Calculated properties

Compound  Space group  Theory  Remark  Magnetic moment per atom [μ_B/atom]
Rb3ScNb2O8  P-3m1, No. 164  r²SCAN+rVV10  -  0.00
Dy2PtAu3In2  Pn-3m, No. 224  DFT (PBE)  4f moments left out  0.00
(C3N3Cl3)(CCl4)  P3, No. 143  r²SCAN+D4  -  0.00
Ba2PdI4  P4/mmm, No. 123  r²SCAN+rVV10  -  0.00
Mg7V2O9  P-31m, No. 162  DFT (PBE)  -  0.00
Li2TiO3  Cmc21  hybrid DFT (HSE06)  -  0.00
LiMgP  Pnma, No. 62  r²SCANh  -  0.00
NaCr2O4  P21/m, No. 11  r²SCAN+U  the magnetic order is undecided  0.71